Calculated properties

formula & system & method & remark & result \\
\hline
a regular O atom near the interface of amorphous HfO2 on amorphous In3GaZn2O8 & 5.5 Å into the amorphous HfO2 from interface 1, total charge +1, reaction: O-H → H on another O, sought towards the channel's middle & DFT (r2SCAN) & one path at one site in one model; may include a change elsewhere in the stack; the products have a lower arrangement; only H's modes are counted; not checked against measurements & zero-point correction to the forward barrier (with hydrogen) -0.139 eV; zero-point correction to the forward barrier (with deuterium) -0.098 eV; zero-point correction to the reverse barrier (with hydrogen) -0.139 eV; zero-point correction to the reverse barrier (with deuterium) -0.098 eV; zero-point correction to the reaction energy (with hydrogen) 0.000 eV; zero-point correction to the reaction energy (with deuterium) 0.000 eV \\
vacuum-separated ZrO$_2$ ($\bar{1}$11) slab containing 5 cation layers and constructed from the monoclinic structure (space group P21/c) & both in-plane lattice parameters strained by -1.5%, bare faces & one-shot HSE06 on r2SCAN+rVV10 orbitals and geometries & not checked against measurements; the k-mesh can miss a band edge & ionisation energy (mean of both faces) 7.71 eV; electron affinity (mean of both faces) 2.58 eV; calculated band gap (counting any surface states) 5.1 eV \\